DFT results

h-boron nitride, (N_B + Vac_B) complex, at the measured lattice, charge -2, spin 1/2, about C1 symmetry, nucleus: N with 1 N at 1.42 Å and 2 B at 1.44 to 1.47 Å, 1.42 Å from the atom with the most spin / PBEsol on HSE06 geometries / ¹⁴N isotropic hyperfine coupling constant: -1.80 MHz / ¹⁴N anisotropic hyperfine constant b (A∥ = a + 2b): 2.04 MHz / e²Qq/h (¹⁴N): 4.53 MHz / atomic spin population (Voronoi partitioning): 0.037 electrons